First-principles data

Within r2SCAN+rVV10 shifted to the HSE06 gap, C₇H₄AgNO₅ [No. 14] is found to have an index of refraction at 28° to the a-axis for a wavelength of 589 nm of 1.63, a RI at 589 nm (along b) of 2.13 and a n at 589 nm along the indicatrix axis 52° from the crystallographic c axis of 2.19.
Within r2SCAN+rVV10 shifted to the HSE06 gap, RbLiHg₂Cl₆ [No. 148] is found to have a n_⊥c (λ = 589 nm) of 1.82 and a refractive index along the c axis at 589 nm of 1.78.
Ca₂LaTaN₄ [No. 31] was studied in r2SCAN shifted to the HSE06 gap, where its refractive index n_a at 589 nm equals 2.46, its RI at 589 nm (along b) equals 2.39 and its refractive index along the c axis at 589 nm equals 2.40.
Within r2SCAN+rVV10 shifted to the HSE06 gap, C₁₂H₁₇IO₃ [No. 4] is found to have a refractive index at 589 nm nearly normal to the bc plane of 1.64, a RI at 589 nm (along b) of 1.67 and a n at 589 nm along the indicatrix axis 7° from the crystallographic c axis of 1.78.
C₇H₁₈N₂ [No. 36] was studied in r2SCAN+rVV10 shifted to the HSE06 gap, where its refractive index n_a at 589 nm equals 1.60, its RI at 589 nm (along b) equals 1.60 and its refractive index along the c axis at 589 nm equals 1.62.
Within r2SCAN shifted to the HSE06 gap, CaCuAs2O7 [P21/c] is found to have a n at 589 nm along the indicatrix axis 45° from the crystallographic c axis of 1.71, a RI at 589 nm (along b) of 1.80 and an index of refraction at 25° to the a-axis for a wavelength of 589 nm of 1.81.
Within r2SCAN+rVV10 shifted to the HSE06 gap, ZnIn₃AsTe₄ [No. 1] is found to have a 589 nm index of refraction with vibration direction nearly normal to (001) of 3.55, an index of refraction at 11° to the a-axis for a wavelength of 589 nm of 3.59 and a n(589 nm) at 15° from the b axis of 3.63.
Within r2SCAN shifted to the HSE06 gap, CsSc₃(SeO₃)₂F₆ [No. 164] is found to have a n_⊥c (λ = 589 nm) of 1.70 and a refractive index along the c axis at 589 nm of 1.57.
Within r2SCAN+rVV10 shifted to the HSE06 gap, LiInPu₂Cl₈ [No. 10] is found to have an index of refraction at 29° to the a-axis for a wavelength of 589 nm of 1.85, a n at 589 nm along the indicatrix axis 34° from the crystallographic c axis of 1.90 and a RI at 589 nm (along b) of 1.91.
Within r2SCAN+rVV10 shifted to the HSE06 gap, Cs₃Er₂PuS₆ [No. 12] is found to have a 589 nm index of refraction with vibration direction nearly normal to (001) of 2.12, an index of refraction at 6° to the a-axis for a wavelength of 589 nm of 2.23 and a RI at 589 nm (along b) of 2.23.
Within r2SCAN+U+rVV10 shifted to the HSE06 gap, CsMn2SnBr8 [P-3] is found to have a n_⊥c (λ = 589 nm) of 2.20 and a refractive index along the c axis at 589 nm of 1.72.
Within r2SCAN+U shifted to the HSE06 gap, ScWF6 [R-3] is found to have a n_⊥c (λ = 589 nm) of 1.60 and a refractive index along the c axis at 589 nm of 1.61.
CeI₂F [No. 194] was studied in r2SCAN+rVV10 shifted to the HSE06 gap, where its n_⊥c (λ = 589 nm) equals 1.98 and its refractive index along the c axis at 589 nm equals 2.03.
Within r2SCAN+U shifted to the HSE06 gap, MnTi₂(PO₄)₃ [No. 167] is found to have a n_⊥c (λ = 589 nm) of 1.86 and a refractive index along the c axis at 589 nm of 1.54.
Within r2SCAN+rVV10 shifted to the HSE06 gap, C₇H₅ON [No. 2] is found to have an index of refraction at 37° to the a-axis for a wavelength of 589 nm of 1.48, a n(589 nm) at 28° from the b axis of 1.89 and a n at 589 nm along the indicatrix axis 44° from the crystallographic c axis of 2.13.
NaGaTeO₅ [No. 15] was studied in r2SCAN shifted to the HSE06 gap, where its n at 589 nm along the indicatrix axis 57° from the crystallographic c axis equals 1.82, its index of refraction at 32° to the a-axis for a wavelength of 589 nm equals 1.82 and its RI at 589 nm (along b) equals 1.83.